Computed values

H abstraction from adsorbed Ru(acac)3, giving Ru(CH3C(O)CHC(CH2)O)(acac)2* and H*, on ruthenium(10-15) bearing an H precoverage of 8.9 nm⁻², 1.69 nm² cell, acac: acetylacetonate | rev-vdW-DF2 (remark: this method missed its lab check on clean surfaces' barriers) | barrier height from the adsorbed reactant to the transition state: 0.18 eV | transition-state energy relative to the gas-phase reactant: -3.53 eV | ΔE_TS relative to the clean surface (gas-phase reference for both): 1.62 eV
ferroelectric Pca2_1 Hf0.5Zr0.5O2(001) film sandwiched between Cr(110) electrodes under short-circuit conditions, single-domain cation-ordered film of 8 cation layers, sharp interfaces, bcc Cr electrodes strained to the film lattice, P relative to cubic fluorite | r2SCAN+rVV10 (remark: the same calculation in HSE06 missed its lab check; the electrode is strained by up to 5.4%) | Schottky barrier for electrons Φ_Bn (P away from the contact): 1.65 eV | electron Schottky barrier height with polarization pointing toward the interface: 1.95 eV | Schottky barrier for holes Φ_Bp (P away from the contact): 2.97 eV | hole Schottky barrier height with polarization pointing toward the interface: 2.67 eV
clean Cu(111), reaction TaCl5 → TaCl4* + Cl* (dissociative adsorption), lateral cell area of 0.88 nm² | r2SCAN+rVV10 | net Bader charge of the reacting Ta atom at the saddle point: 2.12 e | net Bader charge of the reacting Cl atom at the saddle point: -0.58 e
reaction [CH3][N]1[SiH]2[N]([CH3])[C]12[CH3]* → cyclo[C(CH3)(NCH3)N(CH3)SiH]* on Co(0001) | harmonic transition-state theory on r2SCAN+rVV10//rev-vdW-DF2 (remark: the same calculation in rev-vdW-DF2 missed its lab check on barriers; the path may rise further; it probably has a faster way to split; only an estimate, as no saddle converged; further bonds break past the saddle) | log10 of the forward rate constant in s⁻¹ at 200 °C: -4.1 | log10 of the forward rate constant in s⁻¹ at 300 °C: -1.8 | log10 of the forward rate constant in s⁻¹ at 400 °C: -0.2 | lg(k_rev/s⁻¹) at 300 °C: 9.7 | log₁₀ of the surface reaction probability per collision from the gas phase at 300 °C: 0.0
one Fe atom adsorbed on bare β-Mo2N-type tetragonal W2N(001), allowing chemical reaction with the surface | r2SCAN+rVV10 (remark: this method missed its lab check; it reacts with the surface, and a lower structure may well be missing; the slab's magnetism may be an artefact; the surface is metastable, as it has a lower form) | adsorption energy relative to the isolated gas-phase atom (positive = exothermic): 4.93 eV
IrSi in Pnma, #62, Ar at a vacancy trap on the Ir sublattice | RPBE on rescaled r2SCAN geometries (remark: not checked against measurements; the small cell strains the interstitial, raising its energy) | log₁₀ c_v for 50% Ar trapping at 100 °C (c_v in vacancies per host atom): -27.5 | log₁₀ c_v for 50% Ar trapping at 400 °C (c_v in vacancies per host atom): -15.3 | log₁₀ c_v for 50% Ar trapping at 800 °C (c_v in vacancies per host atom): -9.7
Si2N2O, N knock-on, single 29.7 eV recoil event, 200-atom sinoite supercell with a > b > c at 0 K, struck atom 3-fold coordinated by Si, momentum along [0.71 -0.33 1], at 32° to the direction of a bonded atom, initial line of flight passing 0.9 Å from the Si atom 1.4 Å ahead | RPBE on r2SCAN geometries (remark: not checked against measurements) | excess potential energy ΔE_pot over the pristine lattice at the trajectory's highest-energy snapshot: 20.48 eV
α-cristobalite SiO2 (101) face, 4.9 single silanols per square nanometre, after adding 0.6 HCl units per square nanometre, recoil ejection of H2O from the surface, 0 K, 1.63 nm² cell, kick of H2O as one unit along the outward surface normal, not covalently bound, O 0.34 Å beneath the topmost atom | r2SCAN+rVV10 on r2SCAN geometries (remark: not checked against measurements) | energy to remove a neutral H2O fragment to infinity without any relaxation: 0.78 eV
gaseous ZnCl(NSi2H6), name: chloro(disilylamido)zinc | binary-encounter-Bethe (BEB) theory on G0W0 levels//ωB97X-D3(BJ) (remark: not checked against measurements) | electron energy E_max at peak ionization cross section: 72 eV
tetragonal (P42/nmc) Hf0.75Zr0.25O2 with Y on 12.5% of the cation sites and compensating vacancies on 3.12% of the O sites, stress-free, one quasi-random Hf21Zr7Y4O62 cell | DFT-HSE06 (remark: not checked against measurements) | one third of the trace of the optical dielectric tensor: 4.42
reaction Rh(EtCp)(chd)* + H* → Rh(chd)* + EtCpH* on Rh(111) precovered with 10.2 H per nm², 1.57 nm² cell, EtCpH: 1-ethylcyclopentadiene, chd: 1,3-cyclohexadiene | optB88-vdW//rev-vdW-DF2 (remark: the same calculation in rev-vdW-DF2 missed its lab check on clean surfaces' barriers; the path may rise further; only an estimate, as no saddle converged) | energy barrier measured from the isolated adsorbed reactants: 0.99 eV
InGaZnO4 in P2/m, #10, fluorine interstitial paired with silicon on the gallium site, ordered cations, spin moment of 1 μB in the +1 charge state and 0 μB in the 0 charge state, with the 0 state in a metastable geometry | DFT-r2SCAN (remark: the same atoms are lower as another defect; one vibration describes it poorly; one charge would lose its carrier to a band; from an extrapolated curve; such barriers missed their lab check, and real ones can be far lower) | classical thermal barrier for hole capture from the 1D configuration-coordinate model, starting charge state 0: 0.33 eV
amorphous In-Ga-O with In:Ga = 3:1, O atom (bonded to 2 In and 1 Ga; 3.68 Å from the defect) at interstitial H (charge +1; as a hydroxyl; nearest metals In at 2.4 Å, In at 2.4 Å, In at 2.8 Å, In at 2.9 Å and In at 2.9 Å) | LAK on r2SCAN geometries (remark: such values missed their lab check; a learned potential made the glass) | NQCC C_Q for ¹⁷O: 5.06 MHz
hexagonal La2O3 in P-3m1, #164, vanadium on the lanthanum site, total magnetic moment 3 μB for q = -1 and 4 μB for q = -2, metastable configuration at q = -1 | DFT-HSE06 (remark: it has rearranged away from the named sites; the host also self-traps holes; such values missed their lab check) | emission linewidth at 0 K for hole capture by the -2 charge state: 0.50 eV
decomposition of adsorbed Ir(CH2CHCH2)(CO)3 to adsorbed Ir(CO)3 and CH2CHCH2 over the iridium (111) surface with 3.1 preadsorbed CH2CHCH2 per square nanometer, lateral cell area: 1.61 nm² | RPBE//rev-vdW-DF2 (remark: the barrier may be far too high, as the path may not begin at the reactant's lowest pose) | transition-state energy relative to the gas-phase reactant: 1.02 eV
Al vacancy in the near-interface region of Si3N4 on polar-face Al0.25Ga0.75N, 5.8 Å from interface 1 toward the Al0.25Ga0.75N bulk, metal-polar (0001) Al0.25Ga0.75N/Si3N4 boundary, bonds to 4 N | DFT-HSE06 (remark: one site in one model) | total spin moment in charge state 0: 3 μB | shortest distance between N atoms on opposite sides of the vacancy, charge state 0: 3.35 Å | largest Hirshfeld atomic magnetic moment, on N, in charge state 0: 0.69 μB
NiSi in Pnma, #62, randomly distributed substitutional F on Si sites, c = 12.0/100 per lattice site, or 24% relative to Si sites only | r2SCAN on PBEsol geometries (remark: the lattice partly rebuilt itself on relaxing; a cell changed shape, which a film might not allow; not fully relaxed) | electronic density of states at the Fermi energy, N(E_F): 0.37 states/(eV atom)
non-crystalline Si3N4 with surface concentrations [NH2] = 4.3 nm⁻² and [NH] = 4.3 nm⁻², etch step (*N)3SiF + HF(g) + H2O(g) → (*N)2SiF2 + *NH + H2O(g) (HF breaking the Si-N back bond, with H2O as the proton's relay), cleavage of the 1.74 Å bond of the Si initially coordinated by F at 1.61 Å and N at 1.74, 1.74 and 1.75 Å, cell area 1.16 nm² | transition-state theory on r2SCAN+rVV10 (remark: this method missed its lab check on barriers; a higher saddle may lie on the way; a lower path may exist; its edge-sharing tetrahedra may be unusually reactive; one patch of a glass that a learned potential made; one site of one small amorphous model; the surface is metastable, as it has a lower form) | common logarithm of the rate coefficient in s⁻¹ for crossing the barrier from the adsorbed state at 25 °C: -24.6 | common logarithm of the rate coefficient in s⁻¹ for crossing the barrier from the adsorbed state at 250 °C: -8.1 | common logarithm of the rate coefficient in s⁻¹ for crossing the barrier from the adsorbed state at 600 °C: 0.7
SiHCl3 adsorbed on Si-terminated Mo3Si(110) precovered with 8.9 Cl per nm², 1.35 nm² cell | rev-vdW-DF2 | longest Cl-Si bond length in the adsorbate: 2.05 Å | Si-H bond length of the adsorbed species: 1.48 Å
hydroxylated monoclinic ZrO2(-111) surface (4.5 bridging OH/nm²), C atom (bonded to H, O and C, and to O of the surface) of intact adsorbed benzaldehyde, θ = 0.75 nm⁻² | r2SCAN on r2SCAN+rVV10 geometries (remark: a bond of the surface opens) | C Bader charge (ground state): 1.09 e | final-state Bader charge of C, including the core-hole charge: -0.01 e | core-hole-induced increase in the adsorbate's Bader electron count (overestimates CT): 0.54
Mo thermal ALD on Mo(111) with Mo(N(CH3)2)4 as the precursor and O3 as the co-reactant, doses: 10 Pa for 2 s then 100 Pa for 10 s, with 5 s purges | a mean-field microkinetic model on r2SCAN+rVV10//rev-vdW-DF2 (worse than guessing on published processes) (remark: this model missed its lab check; the growth of metal is probably false, as such processes give oxides; the model has no sink for the precursor's carbon, so any that stays limits growth; no sign that the precursor is stable; saturation is unsure, as dense layers rebuild the surface) | upper temperature limit of the ALD window (scanned from 50 to 400 °C): 400 °C
polar orthorhombic (Pca21) HfO2 with Ti on 12.5% of the cation sites, (111) film at -2% biaxial strain, one quasi-random Hf28Ti4O64 cell, uniform polarization reversal with oxygen crossing the cation planes, through Pbcm | r2SCAN+rVV10 | transition-state cell volume normalized per cation site: 31.31 Å^3 | theoretical E_gap (at the transition state): 3.50 eV
C in Fd-3m, #227, substitutional magnesium paired with substitutional germanium, total magnetization (μB): 0 for q = 0, 1 for q = -1 | r2SCAN + one-dimensional multiphonon theory with HSE06 coupling (remark: it has rearranged away from the named sites; the carrier changes its orbital on the way; from an extrapolated curve; such values missed their lab check badly, and real capture can be far faster) | direct multiphonon electron capture cross-section at 300 K, charge state 0: 1.8e-18 cm²
amorphous In-Zn-O with In:Zn = 2:1, O atom (neighbours Zn at 1.92 Å (which has 4 O), In at 2.07 Å (6 O), In at 2.09 Å (5 O)), pristine structure from quench run 4, 1 eV line broadening, absolute energy scale set by the measured peak of ZnO | LAK with a full core hole on r2SCAN geometries (remark: not checked against measurements; a learned potential made the glass) | O K-edge XAS peak cross-section (1st of 3 peaks): 0.74 Mb | O K-edge XAS peak cross-section (peak 2 of 3): 0.93 Mb | peak absorption cross section σ_peak at the oxygen K edge (3rd peak out of 3): 0.38 Mb